Computed values

harmonic transition-state theory on optB88-vdW//rev-vdW-DF2 gives the surface step Rh(acac)(CO)₂* → Rh(CO)₂* + acac* on the rhodium (211) surface predosed with 11.2 B per nm² (1.78 nm² cell, acac: acetylacetonate) (remark: the same calculation in rev-vdW-DF2 missed its lab check on clean surfaces' barriers; the surface itself rearranges; no saddle, and the path may rise further; may be too fast, as any rise to the separated fragments isn't counted) a log10 of the forward rate constant in s⁻¹ (200 °C) of 4.4, a log10 of the forward rate constant in s⁻¹ (300 °C) of 5.9 and a log10 of the forward rate constant in s⁻¹ (400 °C) of 7.0.
harmonic transition-state theory on r²SCAN+rVV10//rev-vdW-DF2 gives the reaction Sc(N(CH3)2)* → Sc* + N(CH3)2* on Sc/Si-terminated ScSi(010) (axes c < a < b) (remark: the same calculation in rev-vdW-DF2 missed its lab check on barriers; only an estimate, as no saddle converged) a log10 of the forward rate constant in s⁻¹ (200 °C) of 0.3, a log10 of the forward rate constant in s⁻¹ (300 °C) of 2.3, a log10 of the forward rate constant in s⁻¹ (400 °C) of 3.8 and a log10 of the backward rate constant in s⁻¹ (300 °C, per site at unit coverages) of 11.2.